Computed values

a free-standing (001) film of 6 cation layers cut from monoclinic (P21/c) ZrO2, with 4 H2O taken up on each face per 27 Å² cell by r2SCAN+rVV10 (remark: not checked against measurements) → mean Bader charge of H2O bound to no cations (at the surface) -0.01 e, mean bond length of H2O bound to 1 cation (at the surface) 2.32 Å, mean Bader charge of H2O bound to 1 cation (at the surface) 0.00 e
a free-standing (010) film of 6 cation layers cut from monoclinic (P21/c) HfO2, with 3 H2O taken up on each face per 26 Å² cell by r2SCAN+rVV10 (remark: not checked against measurements) → mean Bader charge of H2O bound to no cations (at the surface) -0.01 e